Calculated properties

## LaAg2Cd8Tl in I41/amd, (100) surface, slab: large
RPBE results
remark: relaxed again to a volume 9% larger than its try's
ΔE_COOH* (RPBE): -0.08 eV

## Ni3GaSb in P-6m2, (0001) surface
RPBE results
ΔE_COOH* (RPBE): -0.91 eV
ΔE_HCOO* (RPBE): -1.76 eV
difference in adsorption energies ΔΔE_ads(COOH − HCOO) at the RPBE level: 0.85 eV

## Cu24AsSe9S2 in P1, (001) slab, slab: large
RPBE results
remark: relaxed again to a volume 9% larger than its try's
ΔE_COOH* (RPBE): 0.63 eV

## CuSbP2 in I-42d, (001) slab, slab: large
RPBE results
ΔE_COOH* (RPBE): -0.54 eV
ΔE_HCOO* (RPBE): -0.39 eV
difference in adsorption energies ΔΔE_ads(COOH − HCOO) at the RPBE level: -0.15 eV

## CuAu8As in P-31m, (0001) slab
RPBE results
remark: relaxed again to a volume 9% larger than its try's
ΔE_COOH* (RPBE): 0.12 eV
ΔE_HCOO* (RPBE): 0.15 eV
difference in adsorption energies ΔΔE_ads(COOH − HCOO) at the RPBE level: -0.04 eV

## triiron silicide in Fm-3m, (110) slab, slab: large
RPBE results
ΔE_COOH* (RPBE): -1.06 eV
ΔE_HCOO* (RPBE): -1.16 eV
difference in adsorption energies ΔΔE_ads(COOH − HCOO) at the RPBE level: 0.10 eV

## Ag7Ga6Te13 in C2, (001) surface, slab: large
RPBE results
ΔE_COOH* (RPBE): -0.42 eV
ΔE_HCOO* (RPBE): -0.36 eV
difference in adsorption energies ΔΔE_ads(COOH − HCOO) at the RPBE level: -0.06 eV